Q: What does r2SCAN meta-GGA give for CN2Pb in No. 12?
A: The electronic permittivity by r2SCAN is 5.52.

Q: What does r2SCAN meta-GGA give for ordered InI0.5Cl0.5 in No. 166?
A: The electronic permittivity by r2SCAN is 7.58.

Task: estimate the r2SCAN meta-GGA result for CdLiO2Rb in No. 12.
Answer: electronic permittivity by r2SCAN 3.53

Task: estimate the r2SCAN meta-GGA result for AgF6Na2Tl in No. 146.
Answer: electronic permittivity by r2SCAN 2.39

Task: estimate the r2SCAN meta-GGA result for B3Ca4LiN6 in No. 229.
Answer: electronic permittivity by r2SCAN 4.10

Task: estimate the r2SCAN meta-GGA result for thenardite-type Cd2O4Si.
Answer: electronic permittivity by r2SCAN 3.66

Q: What does r2SCAN meta-GGA give for rock-salt LiCl in Fm-3m?
A: The electronic permittivity by r2SCAN is 2.83.
When it is measured, the electronic permittivity is 2.75.

Q: What does r2SCAN meta-GGA give for H3PdRb3 in No. 123?
A: The electronic permittivity by r2SCAN is 3.93.

Task: estimate the r2SCAN meta-GGA result for LiSe2Sm in No. 166.
Answer: electronic permittivity by r2SCAN 6.31

Task: estimate the r2SCAN meta-GGA result for BaScHO2 in P4/mmm.
Answer: electronic permittivity by r2SCAN 4.54

Q: What does r2SCAN meta-GGA give for cubic pyrochlore Ge2O7Sc2?
A: The electronic permittivity by r2SCAN is 4.40.

Task: estimate the r2SCAN meta-GGA result for CaCuP in No. 194.
Answer: electronic permittivity by r2SCAN 11.47